First-principles data

tetragonal O3 Sr1 Zr1 (P4mm) / r2SCAN / conduction-band effective mass parallel to the ab plane 0.45 m₀ / electron effective mass along c 2.7 m₀
cubic F1 K3 Se1 (Pm3̄m) / r²SCAN+rVV10 / volume per atom 25.8 A^3/atom